Relaxed structures from a DFT study of these cases:
- a regular Ge-Ge bond with added H near the interface of nitrided GeO2 on Ge(001)
- a regular Ge-Ge bond near the interface of nitrided GeO2 on Ge(001)

They can include metastable forms and reference structures, such as a clean host or a free molecule. Learned potentials proposed many of the starting structures, and made any amorphous part.

A periodic cell (Ge125H5N8O56, charge +1), relaxed in HSE06:
194
Lattice="11.3532 0 0 0 11.3532 0 0.4159 -0.037 28.0251" pbc="T T T"
O 5.579 0.059 0.21
O 5.733 5.309 0.209
O 0.179 6.2 0.213
Ge 6.949 6.498 0.782
Ge 4.536 10.05 0.784
Ge 1.182 0.926 0.857
Ge 10.663 10.566 0.945
Ge 4.447 4.378 1.039
Ge 1.519 7.089 1.04
Ge 9.562 3.594 1.115
Ge 7.709 1.959 1.31
Ge 5.877 8.419 2.052
Ge 0.173 2.711 2.23
Ge 2.953 11.265 2.242
Ge 8.799 0.021 2.298
Ge 8.617 5.545 2.287
Ge 0.166 8.677 2.27
Ge 2.942 5.679 2.406
Ge 5.778 2.857 2.453
Ge 7.3 9.844 3.541
Ge 10.074 7.104 3.573
Ge 4.359 1.328 3.695
Ge 1.539 4.164 3.685
Ge 4.441 7.145 3.674
Ge 10.129 1.422 3.809
Ge 1.612 9.911 3.788
Ge 7.215 4.278 3.852
Ge 0.126 5.655 5.034
Ge 5.859 11.258 5.021
Ge 2.964 2.774 5.12
Ge 8.675 8.481 5.058
Ge 8.674 2.832 5.182
Ge 5.806 5.736 5.17
Ge 3.034 8.495 5.153
Ge 0.184 11.337 5.178
Ge 7.244 1.347 6.495
Ge 4.384 4.238 6.51
Ge 10.092 4.28 6.541
Ge 1.579 7.03 6.49
Ge 4.454 9.916 6.538
Ge 10.092 9.892 6.518
Ge 1.569 1.403 6.593
Ge 7.255 7.132 6.551
Ge 5.823 2.8 7.888
Ge 8.676 5.697 7.936
Ge 0.172 8.465 7.905
Ge 3.018 11.326 7.944
Ge 8.675 11.322 7.935
Ge 0.145 2.848 7.968
Ge 2.98 5.639 7.953
Ge 5.838 8.515 7.988
Ge 4.417 1.403 9.339
Ge 7.236 4.252 9.293
Ge 1.601 9.872 9.335
Ge 10.07 1.415 9.379
Ge 1.572 4.237 9.39
Ge 4.402 7.069 9.385
Ge 10.107 7.092 9.353
Ge 7.27 9.932 9.377
Ge 0.174 11.293 10.725
Ge 5.838 0.005 10.751
Ge 3.003 2.798 10.766
Ge 8.625 2.885 10.755
Ge 5.845 5.634 10.765
Ge 0.166 5.687 10.773
Ge 2.994 8.488 10.828
Ge 8.689 8.502 10.762
Ge 1.603 1.33 12.148
Ge 7.178 1.482 12.161
Ge 4.424 4.207 12.18
Ge 10.048 4.326 12.167
Ge 7.277 7.077 12.17
Ge 4.471 9.931 12.199
Ge 10.117 9.896 12.175
Ge 1.561 7.057 12.254
Ge 8.661 0.061 13.432
Ge 11.458 2.786 13.407
Ge 3.067 -0.018 13.632
Ge 3.029 5.593 13.6
Ge 5.896 8.49 13.603
Ge 5.754 2.808 13.7
Ge 8.681 5.762 13.681
Ge 11.46 8.457 13.677
Ge 1.506 4.096 14.844
Ge 10.036 1.454 14.858
Ge 7.336 10.034 14.905
Ge 7.267 4.247 14.991
Ge 4.465 7.048 14.989
Ge 1.63 9.887 14.97
Ge 4.36 1.378 15.237
Ge 9.974 7.213 15.287
Ge 11.551 0.08 16.145
Ge 0.327 5.699 16.221
Ge 8.716 2.871 16.334
Ge 2.748 8.137 16.317
Ge 6.019 5.796 16.405
Ge 2.498 2.547 16.498
O 1.672 6.775 16.525
Ge 9.033 9.273 16.508
Ge 5.955 11.285 16.485
O 7.239 7.002 16.931
N 1.218 1.313 17.172
H 9.645 3.712 17.202
N 10.447 10.305 17.168
O 4.949 10.2 17.468
Ge 7.216 1.606 17.758
O 11.523 4.773 17.752
O 5.342 5.253 17.945
O 5.685 2.481 18.042
N 2.929 3.607 18.001
O 3.159 8.252 18.021
N 8.064 9.4 18.116
Ge 7.306 7.791 18.507
Ge 4.666 3.78 18.582
Ge 4.52 9.043 18.703
Ge 1.532 0.651 18.823
Ge 1.527 4.457 18.829
Ge 11.085 9.634 18.768
O 1.356 10.261 18.796
O 11.187 7.898 18.88
O 5.716 7.88 19.165
O 3.176 0.965 19.288
N 8.17 1.151 19.309
Ge 8.42 10.647 19.473
O 1.864 5.997 19.57
O 8.323 6.888 19.558
O 8.527 4.051 19.824
O 10.022 10.223 20.037
O 0.405 0.979 20.105
O 0.914 3.618 20.222
Ge 0.483 6.889 20.156
O 4.12 9.725 20.245
O 4.793 3.794 20.33
Ge 3.885 0.028 20.582
Ge 8.428 2.467 20.613
Ge 8.86 5.608 20.567
O 7.226 10.172 20.64
O 5.365 0.889 20.845
O 10.562 5.877 20.819
Ge 11.603 2.34 21.16
Ge 5.363 2.543 21.409
O 1.155 7.858 21.43
O 9.901 2.392 21.58
O 7.077 2.695 21.759
O 2.872 0.105 21.986
O 8.021 5.698 22.113
Ge 7.303 10.017 22.36
O 1.202 2.262 22.641
O 8.229 8.538 22.56
O 4.176 2.587 22.72
Ge 2.768 1.547 22.959
Ge 7.471 7.064 23.042
O 5.747 7.363 22.985
H 5.925 10.055 22.972
Ge 1.532 7.432 23.061
O 8.317 11.292 23.075
O 1.649 5.667 23.291
O 3.079 8.107 23.518
O 11.57 8.244 23.898
Ge 4.502 7.345 24.196
O 2.928 0.935 24.58
H 7.705 4.043 24.589
O 4.217 5.655 24.555
Ge 2.555 5.16 24.727
O 7.811 6.856 24.721
Ge 8.625 11.292 24.782
Ge 11.118 9.323 25.177
O 9.43 9.808 25.217
O 0.475 10.924 25.169
O 9.449 1.398 25.31
O 2.606 3.505 25.275
N 8.194 4.168 25.465
O 7.042 11.284 25.576
O 10.421 5.875 25.677
O 4.918 8.187 25.679
Ge 2.036 0.03 25.773
Ge 8.677 5.874 25.832
O 1.867 6.275 25.869
O 2.681 9.812 26.116
O 4.978 1.869 26.158
Ge 8.963 2.771 26.255
Ge 3.38 2.555 26.564
Ge 11.682 6.639 26.577
O 11.407 8.372 26.62
Ge 6.282 0.916 26.78
Ge 3.907 8.877 26.942
N 2.208 1.24 27.129
O 10.172 3.403 27.335
N 7.553 2.162 27.419
O 8.363 6.653 27.361
H 7.017 3.034 27.489
H 10.486 10.26 27.6
O 3.724 3.646 27.883
O 3.126 7.622 27.889

A periodic cell (Ge125H5N8O56, net moment 1 μB), relaxed in HSE06:
194
Lattice="11.3532 0 0 0 11.3532 0 0.4159 -0.037 28.0251" pbc="T T T"
O 5.529 0.112 0.232
O 5.659 5.516 0.248
O 0.188 6.32 0.331
Ge 6.944 6.615 0.833
Ge 4.52 10.121 0.835
Ge 1.189 1.004 0.903
Ge 4.481 4.437 1.043
Ge 10.68 10.644 1.007
Ge 7.821 2.064 1.087
Ge 9.601 3.819 1.089
Ge 1.562 7.174 1.132
Ge 5.895 8.518 2.106
Ge 0.155 2.829 2.232
Ge 8.81 0.175 2.298
Ge 5.878 2.886 2.329
Ge 0.195 8.767 2.335
Ge 2.955 11.347 2.296
Ge 8.611 5.636 2.365
Ge 2.984 5.721 2.443
Ge 10.086 7.19 3.614
Ge 7.341 9.96 3.55
Ge 4.426 1.427 3.662
Ge 1.552 4.226 3.705
Ge 4.463 7.209 3.705
Ge 10.158 1.506 3.823
Ge 7.197 4.311 3.846
Ge 1.638 9.99 3.849
Ge 5.881 11.34 5.026
Ge 3.004 2.836 5.112
Ge 0.138 5.716 5.052
Ge 8.688 8.572 5.078
Ge 0.197 0.061 5.207
Ge 8.688 2.901 5.183
Ge 5.808 5.774 5.183
Ge 3.055 8.548 5.185
Ge 7.267 1.412 6.508
Ge 4.392 4.293 6.536
Ge 1.591 7.083 6.511
Ge 7.276 7.178 6.545
Ge 4.485 9.979 6.545
Ge 10.111 9.96 6.545
Ge 1.61 1.462 6.598
Ge 10.107 4.333 6.552
Ge 5.837 2.849 7.902
Ge 8.691 5.748 7.944
Ge 0.183 8.515 7.922
Ge 3.04 0.019 7.954
Ge 8.686 0.025 7.954
Ge 0.168 2.895 7.97
Ge 2.984 5.686 7.974
Ge 5.86 8.556 7.987
Ge 7.256 4.295 9.3
Ge 1.623 9.914 9.343
Ge 4.438 1.441 9.352
Ge 10.095 1.459 9.386
Ge 1.583 4.275 9.406
Ge 4.422 7.112 9.389
Ge 10.123 7.132 9.366
Ge 7.289 9.967 9.384
Ge 0.191 11.328 10.733
Ge 5.852 0.03 10.759
Ge 3.015 2.828 10.775
Ge 8.642 2.92 10.761
Ge 0.173 5.716 10.786
Ge 5.858 5.667 10.77
Ge 3.011 8.52 10.833
Ge 8.703 8.535 10.775
Ge 1.618 1.358 12.159
Ge 7.198 1.503 12.16
Ge 4.443 4.229 12.184
Ge 10.062 4.348 12.181
Ge 7.29 7.1 12.176
Ge 10.138 9.923 12.182
Ge 4.487 9.954 12.208
Ge 1.58 7.08 12.254
Ge 8.678 0.083 13.436
Ge 11.469 2.804 13.424
Ge 3.08 -0.001 13.637
Ge 3.043 5.609 13.6
Ge 5.905 8.503 13.612
Ge 5.766 2.814 13.7
Ge 8.683 5.77 13.685
Ge 11.479 8.473 13.677
Ge 10.051 1.463 14.877
Ge 1.535 4.101 14.855
Ge 7.364 10.036 14.899
Ge 7.277 4.242 14.994
Ge 4.476 7.051 14.995
Ge 1.651 9.896 14.974
Ge 4.38 1.377 15.247
Ge 9.998 7.202 15.27
Ge 11.564 0.072 16.153
Ge 0.35 5.703 16.223
Ge 2.768 8.146 16.324
Ge 8.724 2.875 16.351
Ge 6.016 5.773 16.405
Ge 2.513 2.537 16.51
O 1.66 6.813 16.549
Ge 9.066 9.242 16.479
Ge 5.983 11.276 16.484
O 7.246 6.973 16.907
N 1.231 1.303 17.184
H 9.647 3.726 17.217
N 10.467 10.282 17.164
O 4.992 10.183 17.475
O 11.537 4.774 17.749
Ge 7.228 1.595 17.769
O 5.345 5.224 17.947
N 2.932 3.585 18.023
O 3.191 8.25 18.024
O 5.691 2.458 18.061
N 8.11 9.34 18.079
Ge 7.338 7.745 18.491
Ge 4.67 3.755 18.602
Ge 4.564 9.023 18.707
Ge 1.554 0.622 18.827
Ge 1.523 4.434 18.841
Ge 11.088 9.613 18.776
O 1.363 10.235 18.786
O 11.217 7.883 18.925
O 5.74 7.829 19.141
O 3.203 0.922 19.283
N 8.175 1.108 19.309
Ge 8.408 10.602 19.436
O 8.354 6.785 19.489
O 1.879 5.96 19.598
O 8.61 3.985 19.815
O 10.006 10.2 20.033
O 0.452 0.925 20.133
O 0.847 3.584 20.195
Ge 0.518 6.876 20.201
O 4.136 9.691 20.249
O 4.784 3.755 20.349
O 7.116 10.046 20.45
Ge 3.897 -0.005 20.593
Ge 8.45 2.415 20.625
Ge 8.895 5.554 20.559
O 5.378 0.85 20.862
O 10.582 5.884 20.859
Ge 11.615 2.294 21.171
Ge 5.38 2.507 21.426
O 1.234 7.822 21.467
O 9.916 2.301 21.593
O 7.09 2.678 21.735
O 2.883 0.074 21.994
O 8.035 5.591 22.085
Ge 7.086 9.811 22.168
O 8.125 8.412 22.355
O 1.236 2.253 22.636
O 4.197 2.546 22.74
H 5.675 9.713 22.688
O 7.98 11.138 22.88
Ge 2.785 1.51 22.983
Ge 7.599 6.942 23.09
Ge 1.602 7.436 23.115
O 5.869 7.12 23.241
O 1.68 5.668 23.362
O 3.19 8.044 23.54
O 11.661 8.325 23.902
Ge 4.547 7.279 24.346
O 2.917 0.9 24.6
O 8.375 6.916 24.63
Ge 8.367 11.26 24.567
O 9 1.518 24.708
Ge 2.524 5.142 24.833
O 4.195 5.622 24.769
O 9.37 9.888 25.004
Ge 11.034 9.373 25.14
O 0.43 10.953 25.303
O 2.58 3.481 25.35
O 6.852 11.156 25.483
H 7.026 4.14 25.697
N 8.035 4.214 25.688
Ge 2.029 0.035 25.833
O 4.948 8.195 25.778
O 1.783 6.291 25.912
Ge 8.664 5.871 25.974
Ge 8.854 2.63 26.051
O 10.41 5.593 26.077
O 2.671 9.799 26.123
O 5.066 1.935 26.21
H 10.756 3.806 26.351
Ge 3.456 2.558 26.619
O 10.505 2.897 26.586
O 11.163 8.341 26.562
Ge 11.641 6.667 26.689
Ge 6.375 0.891 26.779
Ge 3.908 8.923 27.003
N 2.29 1.233 27.185
N 7.867 1.766 27.307
O 8.209 6.873 27.331
H 10.569 10.265 27.651
O 3.734 3.716 27.899
O 3.088 7.653 27.889

A periodic cell (Ge125H5N8O56, charge -1), relaxed in HSE06:
194
Lattice="11.3532 0 0 0 11.3532 0 0.4159 -0.037 28.0251" pbc="T T T"
O 5.544 0.156 0.269
O 5.671 5.539 0.269
O 0.197 6.366 0.323
Ge 9.717 3.983 0.789
Ge 1.185 1.051 0.945
Ge 6.994 6.588 0.876
Ge 4.546 10.148 0.85
Ge 7.939 2.185 1.044
Ge 10.691 10.668 1.04
Ge 4.506 4.446 1.068
Ge 1.574 7.199 1.142
Ge 5.924 8.523 2.108
Ge 0.074 2.896 2.208
Ge 2.961 0.01 2.307
Ge 8.798 0.226 2.28
Ge 5.929 2.878 2.305
Ge 8.664 5.548 2.368
Ge 0.192 8.773 2.354
Ge 2.985 5.725 2.451
Ge 7.359 9.984 3.547
Ge 10.069 7.178 3.609
Ge 4.45 1.446 3.654
Ge 1.541 4.216 3.691
Ge 4.472 7.22 3.703
Ge 10.168 1.522 3.816
Ge 7.198 4.319 3.855
Ge 1.646 9.997 3.858
Ge 5.891 -0.002 5.024
Ge 0.144 5.721 5.046
Ge 3.01 2.846 5.102
Ge 8.695 8.58 5.074
Ge 0.195 0.07 5.202
Ge 8.69 2.902 5.183
Ge 5.807 5.776 5.185
Ge 3.063 8.552 5.19
Ge 7.274 1.418 6.513
Ge 4.39 4.3 6.539
Ge 10.111 4.338 6.548
Ge 1.592 7.085 6.511
Ge 7.278 7.184 6.54
Ge 4.493 9.987 6.544
Ge 10.116 9.965 6.545
Ge 1.616 1.468 6.59
Ge 5.839 2.853 7.902
Ge 8.694 5.751 7.939
Ge 0.186 8.517 7.921
Ge 3.042 0.024 7.951
Ge 8.689 0.026 7.956
Ge 0.171 2.898 7.966
Ge 2.981 5.688 7.977
Ge 5.864 8.56 7.986
Ge 7.259 4.298 9.299
Ge 1.626 9.916 9.342
Ge 4.439 1.444 9.352
Ge 10.098 1.462 9.385
Ge 1.582 4.277 9.408
Ge 4.423 7.114 9.387
Ge 10.125 7.132 9.365
Ge 7.291 9.969 9.387
Ge 0.192 11.329 10.732
Ge 5.851 0.03 10.761
Ge 3.014 2.829 10.776
Ge 8.643 2.92 10.762
Ge 0.169 5.714 10.789
Ge 5.859 5.668 10.768
Ge 3.012 8.521 10.833
Ge 8.703 8.533 10.777
Ge 1.617 1.358 12.161
Ge 7.199 1.503 12.162
Ge 4.444 4.229 12.183
Ge 10.06 4.346 12.186
Ge 7.289 7.099 12.178
Ge 10.139 9.924 12.181
Ge 4.486 9.954 12.21
Ge 1.58 7.079 12.253
Ge 8.677 0.081 13.439
Ge 11.466 2.801 13.428
Ge 3.077 -0.003 13.639
Ge 3.043 5.606 13.6
Ge 5.904 8.501 13.614
Ge 5.763 2.811 13.701
Ge 8.678 5.765 13.688
Ge 11.478 8.471 13.676
Ge 10.049 1.459 14.882
Ge 1.537 4.097 14.857
Ge 7.365 10.032 14.902
Ge 7.273 4.236 14.999
Ge 4.475 7.047 14.998
Ge 1.648 9.892 14.976
Ge 4.377 1.374 15.249
Ge 9.998 7.197 15.267
Ge 11.559 0.064 16.158
Ge 0.351 5.7 16.22
Ge 2.765 8.142 16.324
Ge 8.72 2.87 16.358
Ge 6.01 5.764 16.41
Ge 2.507 2.53 16.517
Ge 9.064 9.229 16.481
Ge 5.981 11.274 16.483
O 1.652 6.815 16.562
O 7.246 6.956 16.919
N 1.224 1.296 17.191
H 9.639 3.722 17.226
N 10.461 10.272 17.17
O 4.993 10.182 17.48
O 11.531 4.769 17.743
Ge 7.223 1.588 17.774
O 5.332 5.215 17.95
N 2.923 3.577 18.031
O 3.186 8.252 18.025
O 5.686 2.452 18.066
N 8.113 9.322 18.083
Ge 7.333 7.733 18.5
Ge 4.662 3.747 18.609
Ge 4.559 9.022 18.709
Ge 1.547 0.613 18.833
Ge 1.51 4.427 18.843
Ge 11.077 9.603 18.783
O 1.353 10.225 18.791
O 11.207 7.874 18.942
O 5.728 7.819 19.137
O 3.196 0.912 19.287
N 8.166 1.096 19.316
Ge 8.396 10.588 19.44
O 8.332 6.765 19.508
O 1.866 5.947 19.609
O 8.609 3.974 19.827
O 9.995 10.194 20.04
O 0.453 0.908 20.148
O 0.809 3.567 20.178
Ge 0.51 6.867 20.22
O 4.123 9.686 20.25
O 4.778 3.745 20.355
O 7.091 10.019 20.428
Ge 3.888 -0.01 20.603
Ge 8.444 2.401 20.634
Ge 8.884 5.54 20.581
O 5.371 0.842 20.861
O 10.572 5.875 20.872
Ge 11.608 2.282 21.179
Ge 5.374 2.497 21.434
O 1.232 7.809 21.481
O 9.91 2.277 21.598
O 7.084 2.67 21.737
O 2.877 0.072 22.004
O 8.035 5.56 22.112
Ge 7.026 9.746 22.142
O 8.088 8.365 22.324
O 1.24 2.26 22.631
H 5.601 9.622 22.615
O 4.194 2.539 22.744
O 7.872 11.079 22.881
Ge 2.78 1.508 23
Ge 7.579 6.913 23.112
Ge 1.596 7.438 23.139
O 5.848 7.097 23.236
O 1.672 5.671 23.385
O 3.19 8.044 23.541
O 11.662 8.358 23.898
Ge 4.541 7.279 24.361
O 2.913 0.905 24.614
O 8.817 1.523 24.601
Ge 8.289 11.232 24.559
O 8.321 6.933 24.663
O 4.192 5.622 24.781
Ge 2.52 5.149 24.861
O 9.366 9.906 24.972
Ge 11.029 9.403 25.142
O 0.43 10.978 25.312
O 2.588 3.489 25.376
O 6.821 11.104 25.541
N 8.05 4.226 25.676
H 7.05 4.15 25.82
O 4.947 8.21 25.777
Ge 2.025 0.057 25.865
O 1.804 6.334 25.918
Ge 8.881 2.626 25.964
O 10.444 5.651 25.983
Ge 8.691 5.873 25.989
O 10.613 2.765 26.142
O 2.675 9.819 26.132
O 5.084 1.945 26.234
H 10.846 3.698 26.229
Ge 3.475 2.569 26.649
O 11.168 8.375 26.56
Ge 11.645 6.698 26.681
Ge 6.41 0.91 26.806
Ge 3.925 8.956 27.014
N 2.304 1.247 27.215
N 7.926 1.777 27.275
O 8.255 6.858 27.366
H 10.613 10.276 27.675
O 3.753 3.742 27.912
O 3.113 7.69 27.914
